We ran PBEsol on Cd on the Cu site (Cd_Cu) in MnCu₂GeS₄ (I-42m) (on 1 of 8 sublattice sites) and found that its substitution energy is 0.18 eV.
We ran SOGGA on As on the S site (As_S) (6-fold site) in Au₂KRbS₂ (Amm2) (on 1 of 8 sublattice sites) (remark: doubtful: it relaxed to a cell whose proportions differ from the given one's by over 8%) and found that its substitution energy is 1.75 eV.